Calculated properties

With rev-vdW-DF2, we obtain for monolayer boron phosphide on a polar monolayer of CuInP2Se6 (2×2 on 1×1 cells, the polar layer strained to fit, as the polar layer's dipole switches from away from boron phosphide to toward it) (remark: not checked against measurements) an electrostatic potential step change, top minus bottom vacuum of 0.622 V, a change in the valence band offset (boron phosphide's edge minus the polar layer's) of -0.269 eV, a change in the conduction band offset (boron phosphide's edge minus the polar layer's) of -0.410 eV and a change in the mean electrostatic potential at boron phosphide's atoms relative to the polar layer's of 0.297 V.